First-principles data

According to r2SCAN meta-GGA, monoclinic AlGa₂InSb₂As₂ (Cm) has a heat of formation of -0.33 eV per atom.
According to PBE+D3(BJ), orthorhombic CdPbSe₂ (Pmn2₁) (remark: doubtful: it includes the strain energy of another functional's geometry) has a heat of formation of -0.48 eV per atom.
According to DFT (PBE), orthorhombic Mo₂WTa₃ (Amm2) (remark: doubtful: it includes the strain energy of another functional's geometry) has a heat of formation of -0.08 eV per atom.
According to DFT (PBE), Na5InS4 (P21/m) (remark: doubtful: it includes the strain energy of another functional's geometry) has a heat of formation of -1.04 eV per atom.
At the DFT (PBEsol) level, tetragonal Al₄Sr (I4/mmm) shows a heat of formation of -0.22 eV per atom.
According to MACE-MPA-0 (machine-learned potential), jadeite (NaAlSi2O6) (C2/c) has a heat of formation of -2.90 eV per atom. When it is measured, the formation enthalpy is -3027.8 kJ/mol (jadeite, 298.15 K).
At the rSCAN level, orthorhombic NbTaHfSr₃O₉ (Amm2) (remark: doubtful: it includes the strain energy of another functional's geometry) shows a heat of formation of -3.31 eV per atom.
At the DFT (PBEsol) level, monoclinic SnCdCu₂O₄ (C2/m) shows a heat of formation of -1.08 eV per atom.
According to PBE+D3, trigonal AlIn₂Sb₂As (P3m1) (remark: doubtful: it includes the strain energy of another functional's geometry) has a heat of formation of -0.17 eV per atom.
According to r2SCAN meta-GGA, trigonal PtK₂Si₂ (P3̄m1) has a heat of formation of -0.07 eV per atom.
According to DFT (PBE), trigonal NiPdSeTe (P3m1) has a heat of formation of -0.21 eV per atom.
According to DFT (PBEsol), Hf3ZrNb2C3N3 (Pm) has a heat of formation of -1.39 eV per atom.